Calculated properties

suspended 8-cation-layer-thick TiO2 membrane cut parallel to the (100) plane of anatase (I41/amd), oxygen added in peroxide form, 3 O per side in a 72 Å² (2×1) cell | r2SCAN+rVV10 (remark: not checked against measurements) | average cation Bader charge in cation layer 1 from the surface (averaged over both surfaces) 2.27 e | average cation Bader charge in cation layer 2 from the surface (averaged over both surfaces) 2.33 e | average cation Bader charge in cation layer 3 from the surface (averaged over both surfaces) 2.36 e | average cation Bader charge in cation layer 4 from the surface (averaged over both surfaces) 2.36 e
freestanding Hf0.5Zr0.5O2 membrane with (100) faces and 6 cation layers, derived from the antipolar orthorhombic Pbca polymorph, Miller indices referred to a 10.0 × 5.2 × 5.1 Å cell, alternating Hf and Zr planes, 1 O adsorbed as peroxide per 27 Å² cell on each surface | r2SCAN+rVV10 (remark: not checked against measurements) | average cation Bader charge in cation layer 1 from the surface (averaged over both surfaces) 2.62 e | average cation Bader charge in cation layer 2 from the surface (averaged over both surfaces) 2.67 e | average cation Bader charge in cation layer 3 from the surface (averaged over both surfaces) 2.67 e
a free-standing (101) film of 10 cation layers cut from rutile (P42/mnm) GeO2, bare | r2SCAN+rVV10 (remark: not checked against measurements) | average cation Bader charge in cation layer 1 from the surface (averaged over both surfaces) 2.45 e | average cation Bader charge in cation layer 2 from the surface (averaged over both surfaces) 2.59 e | average cation Bader charge in cation layer 3 from the surface (averaged over both surfaces) 2.59 e | average cation Bader charge in cation layer 4 from the surface (averaged over both surfaces) 2.59 e | average cation Bader charge in cation layer 5 from the surface (averaged over both surfaces) 2.59 e
unsupported (110) nanosheet of 10 cation layers taken from cubic rock-salt AlN (Fm-3m), 2×2 supercell, 2 HF adsorbed on each surface per 46 Å² cell | r2SCAN+rVV10 (remark: not checked against measurements) | average cation Bader charge in cation layer 1 from the surface (averaged over both surfaces) 2.43 e | average cation Bader charge in cation layer 2 from the surface (averaged over both surfaces) 2.46 e | average cation Bader charge in cation layer 3 from the surface (averaged over both surfaces) 2.47 e | average cation Bader charge in cation layer 4 from the surface (averaged over both surfaces) 2.47 e | average cation Bader charge in cation layer 5 from the surface (averaged over both surfaces) 2.47 e
a free-standing (100) film of 8 cation layers cut from tetragonal (P42/nmc) ZrO2, indexed on a 3.6 × 3.6 × 5.2 Å cell, with 3 × (O added as a peroxide) on each face per 37 Å² cell | r2SCAN+rVV10 (remark: not checked against measurements; it may have no barrier to the lower form; only metastable) | average Bader charge on the cations of cation plane 1, counting from the surface of higher vacuum energy 2.62 e | average Bader charge on the cations of cation plane 2, counting from the surface of higher vacuum energy 2.70 e | average Bader charge on the cations of cation plane 3, counting from the surface of higher vacuum energy 2.69 e | average Bader charge on the cations of cation plane 4, counting from the surface of higher vacuum energy 2.69 e | average Bader charge on the cations of cation plane 5, counting from the surface of higher vacuum energy 2.69 e | average Bader charge on the cations of cation plane 6, counting from the surface of higher vacuum energy 2.70 e